[r²SCAN+rVV10] BaAg2TiTe4 in I-42m: density = 5.83 g/cm³, energy above competing phases = 130 meV/atom, cohesive energy = 3.69 eV/atom
[r2SCAN] SnGe2(10-14) surface in No. 164: work function = 4.56 eV
[r2SCAN] Ga3FeZn8O9N3(100) surface in No. 1: surface energy = 1.30 J/m2
[r²SCAN, for its lowest face] BiGa3Ir4Sr in No. 129: surface energy = 0.30 J/m², work function = 2.27 eV